Al2O3/In0.5Ga0.5As(001) stack (As-terminated substrate), As dangling bond (backed by one Al, one Ga and one In) (charge +1; 1.1 Å into the In0.5Ga0.5As from the interface; nearest its centre are As at 0.0 Å, Al at 2.5 Å and Ga at 2.5 Å) in a stack by PBEsol on HSE06 geometries (remark: atoms' shifts narrowly missed their lab check; one small model of the interface; the alloy is an ordered stand-in) -> initial-state As 3d binding-energy shift caused by the defect (one atom 0.0 Å from the defect's centre) 0.73 eV, initial-state Al 2p binding-energy shift caused by the defect (one atom 2.5 Å from the defect's centre) 0.32 eV, initial-state Ga 2p binding-energy shift caused by the defect (one atom 2.5 Å from the defect's centre) 0.22 eV, initial-state As 3d binding-energy shift caused by the defect (one atom 2.5 Å from the defect's centre) 1.10 eV, initial-state In 3d binding-energy shift caused by the defect (one atom 2.7 Å from the defect's centre) 0.21 eV, initial-state O 1s binding-energy shift caused by the defect (one atom 3.2 Å from the defect's centre) 0.25 eV